Computed values

WC predicts that AgIn2AlF6 (Fm-3m) has a hole effective mass (harmonic mean over directions) of 2.218 m0.
BEEF-vdW predicts that I2 Lu2 Pb1 (R$\bar{3}$m) has a cell volume per atom of 37.1 Å³/atom.
DFT (r2SCAN) gives Na2CdSnS4 (I-4) a direction-averaged optical dielectric constant of 4.150, an orientationally averaged refractive index in the long-wavelength limit of 2.037 and an optical anisotropy Δn (n$_{e}$ − n$_{o}$) of 0.033.
DFT (r2SCAN) gives Hf1 La2 O6 Sr1 (R3) an elastic stiffness constant C$_{13}$ of 68.03 GPa, an elastic stiffness constant C$_{33}$ of 118.8 GPa, an elastic stiffness constant C$_{44}$ of 48.64 GPa, an isotropic Poisson ratio (VRH) of 0.307, a longitudinal sound velocity v$_{l}$ (polycrystalline) of 5.150 km s⁻¹ and an aggregate shear-wave velocity V$_{S}$ of 2.718 km s⁻¹.
MGGAC gives Mg5TeSe4 (Immm) (remark: doubtful) an electron effective mass of 0.32 m0.
DFT (r2SCAN) gives La1 O3 Sb1 (R3m) (remark: doubtful) a hole effective mass (harmonic mean over directions) of 2.571 m0.
DFT (r2SCAN) gives Ba2 O3 Sr1 (Immm) a calculated energy gap of 2.57 eV.
DFT-PBEsol gives Hf2GeC (P4/mmm) an aggregate shear-wave velocity V$_{S}$ of 2.982 km s⁻¹ and an elastic-constant Debye temperature T$_{D}$ of 392.4 K.
DFT-PBEsol gives CsCl-type CoGa (remark: without LO-TO splitting) a top zone-centre optical mode of 244 cm-1.
MGGAC gives Ga2 Mg2 S2 Se3 (P$\bar{3}$m1) a hole effective mass (harmonic mean over directions) of 0.654 m0.
hybrid DFT (HSE06) gives C1 Pt1 V2 (R3m) a mean density of states in a window of roughly ±0.2 eV centred on E$_{F}$ of 0.523 states/eV per atom, a mean carrier speed at the Fermi energy of 3.890 10⁵ m/s, a Voigt–Reuss–Hill shear modulus of 129.4 GPa, a VRH Young's modulus of 335.7 GPa, an elastic stiffness constant C$_{11}$ of 445.1 GPa and an elastic stiffness constant C$_{12}$ of 176.3 GPa.
revPBE0 gives Si5 Sn1 (I$\bar{4}$m2) (+1.5% uniaxial deformation along [001]) a calculated minimum direct band gap of 1.679 eV.
LAK gives Ca4 Pt1 (Pm$\bar{3}$m) a cell volume per atom of 37.3 Å³/atom.
MGGAC gives C1 Hf2 N4 (P$\bar{3}$m1) (-1% uniaxial deformation along [0001]) a calculated minimum direct band gap of 3.226 eV.
DFT-PBEsol gives Ni4 Pd1 Sc1 (F$\bar{4}$3m) (+1.5% uniaxial deformation along [110]) a cell volume per atom of 12.5 Å³/atom.
DFT-PBEsol gives Ge1 In1 Pt5 (P4/mmm) an elastic stiffness constant C$_{33}$ of 291.6 GPa, an elastic stiffness constant C$_{44}$ of 81.54 GPa, an isotropic Poisson ratio (VRH) of 0.349, a longitudinal sound velocity v$_{l}$ (polycrystalline) of 4.296 km s⁻¹, an aggregate shear-wave velocity V$_{S}$ of 2.070 km s⁻¹ and an elastic-constant Debye temperature T$_{D}$ of 274.3 K.
PET-OMat-S (machine-learned potential) predicts that Nb1 Pt1 Ru2 (P4/mmm) (+2.25% shear deformation between [100] and [001]) has a frequency of the lowest Γ-point optical mode (negative values denote imaginary frequencies) of 117.4 cm-1.
PBEsol+SOC gives Co1 Pt1 (Pmma) a magnetic moment of 1.13 Bohr magnetons per atom. Experiment gives Co1 Pt1 (CuAu type, P4/mmm) a saturation moment per atom of 1 μB (0 K, ordered state).
DFT (r2SCAN) gives In1 Ni3 (Pm$\bar{3}$m) (-1% uniaxial deformation along [110]) a density of 9.585 g/cm3, a mean distance to the closest neighbouring atom of 2.589 Å, a shortest Ni–neighbor distance in the first coordination shell of 2.589 Å, a maximum first-shell bond length around nickel of 2.617 Å and a mean ε$_{trans}$ of 0.301 %.
PET-OMat-S (machine-learned potential) predicts that hcp silver (P6$_{3}$/mmc) (+2% biaxial strain parallel to (11$\bar{2}$0), zero out-of-plane strain) (remark: without LO-TO splitting) has a top zone-centre optical mode of 133 cm-1.
PET-MAD-S 1.6 (machine-learned potential) predicts that ordered Mo$_{0.5}$W$_{0.5}$Te$_{2}$ (Pmm2) (remark: doubtful: it includes the strain energy of another functional's geometry) has a ΔE$_{mix}$ vs. P$\bar{6}$m2 MoTe$_{2}$ and P$\bar{6}$m2 WTe$_{2}$ of 3.447 meV atom⁻¹.
DFT-PBEsol gives ordered Mg$_{0.75}$Zn$_{0.25}$Cl$_{2}$ (C2) an aggregate shear-wave velocity V$_{S}$ of 1.135 km s⁻¹ and an elastic-constant Debye temperature T$_{D}$ of 121.7 K.
PBEsol+SOC predicts that Al1 Cd1 Ir2 (P4/mmm) (using the Ir$_{2}$ZnAl cell parameters) has a mean density of states in a window of roughly ±0.2 eV centred on E$_{F}$ of 0.323 states/eV per atom.
B3LYP gives SnHgS2 (P3m1) (+1% uniaxial strain along [11-20]) a calculated energy gap of 1.15 eV.
DFT-PBEsol gives Fr2WOCl5 (I4mm) (+3% biaxial strain in the (001) plane, other dimensions held) a frequency of the lowest Γ-point optical mode (negative values denote imaginary frequencies) of 14.62 cm-1.
DFT (r2SCAN) gives chalcopyrite copper indium telluride (-3% uniaxial deformation along [100]) a unit-cell edge length c of 12.63 Å, a density of 5.980 g/cm3, a mean distance to the closest neighbouring atom of 2.640 Å, a shortest Cu–neighbor distance in the first coordination shell of 2.580 Å, a maximum first-shell bond length around copper of 2.580 Å and a mean ε$_{trans}$ of 1.162 %. In experiments on unstrained CuInTe2 (chalcopyrite, I-42d), a = 6.179, c = 12.365 Å (298 K) and the density is 6.1 g/cm³.
hybrid DFT (HSE06) gives Mn2RhB2 (Cmmm) (+4.5% shear strain between [010] and [001]) a calculated energy gap of 0.00 eV.
DFT-PBEsol predicts that Bi1 Te1 V1 (Pmn2$_{1}$) (remark: not the ground state) has a frequency of the lowest Γ-point optical mode (negative values denote imaginary frequencies) of 47.46 cm-1.
DFT-PBEsol gives K3Mg2F7 (I4/mmm) a cell volume per atom of 13.9 Å³/atom.
optPBE-vdW gives Se2 Te1 (C2/m) (+2% [001] uniaxial strain, lateral dimensions fixed) (remark: without LO-TO splitting) a top zone-centre optical mode of 190 cm-1.
DFT (r2SCAN) predicts that Au1 Ru1 Zn2 (P4/mmm) (remark: without LO-TO splitting) has a top zone-centre optical mode of 227 cm-1.
rVV10 predicts that O9 Se4 (R$\bar{3}$) (-2% equibiaxial strain in (0001)) has a total energy per atom referenced to zero strain of 4.604 meV atom⁻¹ and an average in-plane stress (tensile positive) of -3.099 GPa.